DFT results

ωB97X-D3(BJ) predicts that gaseous MnCp(C2H4)(CO)2⁻ (doublet, in loosely held pieces, anion of: dicarbonyl(cyclopentadienyl)(ethylene)manganese) has a minimum Mn-C distance of 1.761 angstrom.